Simulation summary

Calculations on the etch step (*N)2(*NH)Si(NH2) + HF(g) → (*N)2(*NH)SiF + NH3(g) (HF replacing NH2) on a-Si3N4 with 4.3 NH2/nm² and 4.3 NH/nm² (at the Si that starts bonded to N at 1.71, N at 1.71, N at 1.81 and N at 1.85 Å, whose 1.71 Å bond breaks, 1.16 nm² cell) with r2SCAN+rVV10 (remark: a proton is already shared or passed in the adsorbed state; one patch of a glass that a learned potential made; one site of one small amorphous model; other bonds change too; the surface is metastable, as it has a lower form) yield a vibrational zero-point correction to ΔE‡ with respect to the pre-reaction adsorption complex of 0.03 eV.
Calculations on the reaction AsH2C(CH3)3(g) → AsHC(CH3)3* + H* (dissociative adsorption) at two top atoms that face each other across a trough (bare Si and bare Si) on otherwise H-covered Si(110) (1.25 nm² cell) with r2SCAN+rVV10 yield a zero-point-energy correction to the energy barrier from the initial state of the path of -0.02 eV, a zero-point vibrational contribution to the energy of the activated complex, relative to the separated reactants of 0.01 eV and a difference in zero-point energy between the product and the separated reactants (product minus reactants) of 0.02 eV.
Calculations on the reaction N2H4 → NHNH2* + H* (dissociative adsorption) on clean RuO2(110) (1.18 nm² cell) with r2SCAN+rVV10 (remark: r2SCAN+rVV10's magnetism here may be an artefact) yield a ΔE_ZPE of the intrinsic activation barrier (adsorbed state → TS) of -0.16 eV, a zero-point vibrational contribution to the energy of the activated complex, relative to the separated reactants of -0.02 eV, a ZPE correction to the adsorption energy of the unreacted adsorbed state of 0.14 eV and a difference in zero-point energy between the product and the separated reactants (product minus reactants) of 0.08 eV.
Calculations on the etch step CCl4(g) → CCl3 (near the surface, with no covalent bond to it) + Cl (on 1 Al), with the surface's Al-O formed, where the CCl3 is held as a cation (CCl4 breaking its C-Cl bond) on bare a-Al2O3 (1.11 nm² cell) with r2SCAN+rVV10 (remark: one patch of a glass that a learned potential made) yield a vibrational zero-point correction to ΔE‡ with respect to the pre-reaction adsorption complex of -0.01 eV, a zero-point energy difference, transition state minus isolated reactants of 0.01 eV, a zero-point energy correction to the adsorption energy prior to reaction of 0.02 eV and a ΔE_ZPE for forming the product from the separated reactants of 0.03 eV.
With r2SCAN+rVV10, we obtain for the reaction SiH2Cl2 → SiH2Cl* + Cl* (dissociative adsorption) on bare Au(111) (1.16 nm² cell) a ΔE_ZPE of the intrinsic activation barrier (adsorbed state → TS) of -0.08 eV, a zero-point vibrational contribution to the energy of the activated complex, relative to the separated reactants of -0.08 eV, a ZPE correction to the adsorption energy of the unreacted adsorbed state of 0.00 eV and a difference in zero-point energy between the product and the separated reactants (product minus reactants) of -0.02 eV.
With r2SCAN+rVV10, we obtain for the reaction O-H* + O-Fe(iPr-amd)* → (O)2Fe* + HiPr-amd (later ligand exchange; following O-H* + Fe(iPr-amd)2 → O-Fe(iPr-amd)* + HiPr-amd; the grafted Fe is bonded to one O of the surface; iPr-amd = N,N'-diisopropylacetamidinato) on OH-terminated amorphous SiO2 (4.1 OH/nm²) (1.45 nm² cell) (remark: one patch of a glass that a learned potential made) a zero-point vibrational energy correction to the barrier height of -0.09 eV.
Calculations on the reaction Si2H6(g) → SiH3* + SiH3* (dissociative adsorption; SiH3 goes to the Ga atom and SiH3 to the As atom) at two top atoms that face each other across a trough (bare Ga and bare As) on clean GaAs(110) (1.35 nm² cell) with r2SCAN+rVV10 yield a ΔE_ZPE of the intrinsic activation barrier (adsorbed state → TS) of -0.04 eV, a zero-point vibrational contribution to the energy of the activated complex, relative to the separated reactants of -0.01 eV, a ZPE correction to the adsorption energy of the unreacted adsorbed state of 0.03 eV and a difference in zero-point energy between the product and the separated reactants (product minus reactants) of 0.05 eV.
Calculations on the reaction Al(CH3)2* + H* → AlCH3* + CH4(g) (elimination from an adsorbed fragment; the group's CH3 leaves with the other site's H) at two bonded surface atoms (In-H and N-Al(CH3)2) on otherwise unpassivated InN(10-10) surface (1.61 nm² cell) with r2SCAN+rVV10 (remark: the surface rearranged as it relaxed) yield a zero-point-energy correction to the energy barrier from the initial state of the path of -0.04 eV.
Calculations on the reaction BCl3 → BCl2* + Cl* (dissociative adsorption) on clean TiN(100) (1.16 nm² cell) with r2SCAN+rVV10 yield a ΔE_ZPE of the intrinsic activation barrier (adsorbed state → TS) of 0.00 eV, a zero-point vibrational contribution to the energy of the activated complex, relative to the separated reactants of 0.02 eV, a ZPE correction to the adsorption energy of the unreacted adsorbed state of 0.02 eV and a difference in zero-point energy between the product and the separated reactants (product minus reactants) of 0.02 eV.
Calculations on the reaction TiCl4 → TiCl3* + Cl* (dissociative adsorption) on bare β-phase Ga2O3 (010) surface (1.37 nm² cell) with r2SCAN+rVV10 (remark: other bonds change too; the saddle covers only a later part of the step) yield a zero-point-energy correction to the energy barrier from the initial state of the path of 0.00 eV and a zero-point vibrational contribution to the energy of the activated complex, relative to the separated reactants of 0.04 eV.
With r2SCAN+rVV10, we obtain for the reaction AlMe3 → AlMe2* + Me* (dissociative adsorption) on bare InP(110) (1.47 nm² cell) a ΔE_ZPE of the intrinsic activation barrier (adsorbed state → TS) of -0.01 eV, a zero-point vibrational contribution to the energy of the activated complex, relative to the separated reactants of 0.06 eV, a ZPE correction to the adsorption energy of the unreacted adsorbed state of 0.08 eV and a difference in zero-point energy between the product and the separated reactants (product minus reactants) of 0.06 eV.
Calculations on the etch step *OH + *OH → *O + H2O(g) (H2O forming from OH and a neighbouring OH; once the site has reacted with 2 HBr) on clean (001) facet of m-ZrO2 (1.07 nm² cell) with r2SCAN+rVV10 (remark: the initial surface may have a lower form; the saddle covers only a later part of the step; the surface is metastable, as it has a lower form) yield a zero-point energy (ZPE) contribution to the barrier height, relative to the path's starting point of -0.09 eV.
Calculations on the reaction O-H* + SiH(NMe2)3 → O-SiH(NMe2)2* + HNMe2 (first ligand exchange) on hydroxylated wurtzite ZnO(0001) with 5.6×10¹⁴ cm⁻² bridging OH groups (1.08 nm² cell) with r2SCAN+rVV10 (remark: a more strongly bound state lies off this path; the polar slab has an unscreened field) yield a ΔE_ZPE of the intrinsic activation barrier (adsorbed state → TS) of 0.05 eV and a ZPE correction to the adsorption energy of the unreacted adsorbed state of 0.04 eV.
Calculations on the etch step (*Si)SiCl3 + *Ge-Cl → *Si-*Ge + SiCl4(g), where the two that stay were already bonded before the step (SiCl4 leaving, with a neighbour's Cl; once the site has reacted with 2 Cl2) on dimerized Si0.5Ge0.5(100)-(2×1) with all dimer atoms singly capped by chlorine (at the Si that starts bonded to Cl at 2.05, Cl at 2.05, Cl at 2.06 and Si at 2.46 Å, whose 2.46 Å bond breaks, 1.22 nm² cell) with r2SCAN+rVV10 (remark: includes the strain of a crowded layer; one random arrangement of the alloy) yield a ΔZPE‡ of -0.04 eV.
Calculations on the reaction O-H* + TiI4 → O-TiI3* + HI (first ligand exchange) on (-111) surface of monoclinic HfO2, hydroxylated with 2.3 terminal and 2.3 bridging OH per nm² (1.31 nm² cell) with r2SCAN+rVV10 yield a zero-point correction to the activation barrier (from an intermediate) of -0.19 eV, a zero-point correction to E_TS − E(separated reactants) of -0.02 eV, a ZPE correction to the pre-reaction adsorption energy of -0.01 eV and a ΔZPE (separated reactants → separated products) of -0.16 eV.
Calculations on the reaction SiH3* → SiH2* + H* (decomposition of an adsorbed fragment; the group's H moves to a surface Al atom that is two bonds from its site, and its Si atom bonds to a surface As atom that is three or more bonds from its site) at two bonded surface atoms (Al-SiH3 and As-H) on otherwise uncovered AlAs(110) (1.36 nm² cell) with r2SCAN+rVV10 yield a zero-point-energy contribution to the activation barrier of -0.05 eV and a zero-point correction to the reaction energy of -0.01 eV.
Calculations on the etch step CHF3(g) → CF2 (near the surface, with no covalent bond to it) + F (on 1 Ga) + H (on 1 N) (CHF3 breaking its C-F bond) on clean GaN(10-10) surface (0.99 nm² cell) with r2SCAN+rVV10 (remark: other bonds change too) yield a vibrational zero-point correction to ΔE‡ with respect to the pre-reaction adsorption complex of -0.19 eV and a zero-point energy difference, transition state minus isolated reactants of -0.17 eV.
With r2SCAN+rVV10, we obtain for the reaction H2 → H* + H* (dissociative adsorption) on bare (110) face of rutile TiO2 (1.15 nm² cell) (remark: sensitive to the slab's thickness) a ΔE_ZPE of the intrinsic activation barrier (adsorbed state → TS) of -0.02 eV, a zero-point vibrational contribution to the energy of the activated complex, relative to the separated reactants of 0.09 eV and a ZPE correction to the adsorption energy of the unreacted adsorbed state of 0.11 eV.
With r2SCAN+rVV10, we obtain for the etch step NF3(g) → 2 F (each on 3 Ta) + NF (on 3 Ta) (NF3 breaking its N-F bond) on bare θ-TaN(0001), ending in Ta (0.89 nm² cell) (remark: the surface is metastable, as it has a lower form) a change in zero-point energy from the adsorbed state to the transition state of -0.04 eV.